Simulation summary

Within PET-OMAD-S (machine-learned potential), intermetallic HfZrMoZn [#216] (remark: without LO-TO splitting) is found to have a highest zone-center phonon of 198 cm-1.
Ag$_{2}$TeI$_{4}$ [#87] was studied in HSEsol (remark: doubtful), where its hole mass (harmonic mean over directions) equals 2.289 m_e.
A Ti substitutional on Mn in magnesium manganese(III) oxide (MgMn$_{2}$O$_{4}$) [#70] (substitution level 1/8) was studied in GW (G0W0@r2SCAN) (remark: doubtful), where its calculated widest gap near the Fermi level equals 1.559 eV and its calculated gap between filled and empty levels equals 1.559 eV.
Within r2SCAN, a neutral Se-on-Ni antisite (10-fold site) in a sheet of nickel aluminum selenide (Ni$_{5}$AlSe$_{2}$) (32-atom simulation cell) (remark: doubtful) is found to have a work function of 4.8 eV.
A nanosheet of W$_{5}$S$_{7}$Se$_{3}$ [#8] (2 monolayers) was studied in r2SCAN+D3(BJ) (remark: doubtful), where its electron affinity equals 3.7 eV.
Within r2SCAN, a La substitutional on Y in yttrium manganese chromium silicide (YMnCrSi$_{2}$) [#119] (substitution level 1/5) (remark: doubtful: it includes the strain energy of another functional's geometry) is found to have a substitution energy of 0.1 eV.
intermetallic Mo$_{3}$WPt$_{8}$ [#71] was studied in PET-OMat-S (machine-learned potential), where its shear modulus (Hill average) equals 82.87 GPa, its Young's modulus (Hill average) equals 225.3 GPa, its highest zone-centre vibration of the computed cell equals 207.9 cm⁻¹, its energy of mixing from MoPt2 and WPt2 in the P6/mmm structure equals -0.605 meV/atom, its Poisson's ratio (Hill average) equals 0.359 and its longitudinal speed of sound in a polycrystal equals 4.570 km/s.
Within r2SCAN, LaRhNiSnSb [#129] is found to have a calculated band gap of 0.0 eV.
Within r2SCAN, the (100) surface of NbCoAl [Pnma] (12.1 Å film) is found to have a mean distance to the nearest neighbour of 2.417 Å, a distance between the film's outermost nuclei of 11.73 Å and a shortest distance between two atoms of 2.371 Å.
Sr substituting for Lu in fergusonite LuNbO4 [C2/c] (1 in 4) was studied in LDA (remark: doubtful: it includes the strain energy of another functional's geometry), where its substitution energy equals 4.4 eV.
a (110)-oriented intermetallic TiNb$_{2}$Cu surface [#99] (4.6-Å-thick slab) was studied in PET-MAD-S 1.6 (machine-learned potential), where its surface energy equals 2.1 J/m2.
A neutral Sb-on-S antisite (site 3 of 3) in SbS [P-3m1] (36-atom cell, Sb-rich) was studied in PET-OMat-S+D3(BJ) (machine-learned potential), where its formation energy equals 0.9 eV.